| Crystal | System | Functional | Remark | Apparent activation energy relative to the gas-phase reactant [eV] |
|---|---|---|---|---|
| reaction Ru(dmbd)(CO)3* → Ru(dmbd)(CO)2* + CO* on Ru(10-15) precovered with 1.2 dmbd per nm² | 1.69 nm² cell, dmbd: 2,3-dimethylbutadiene | r²SCAN+rVV10//rev-vdW-DF2 | the same calculation in rev-vdW-DF2 missed its lab check on clean surfaces' barriers; only an estimate, as no saddle converged | -4.51 |